DFT results

Calculations on Ag2MnCr2Se6 [C2/m] with DFT (r2SCAN) yield a hole mass (at 11° from a) of 0.27 m_e, a hole mass (along b) of 0.86 m_e and a hole mass (at 11° from the normal to the ab plane) of 1.5 m_e.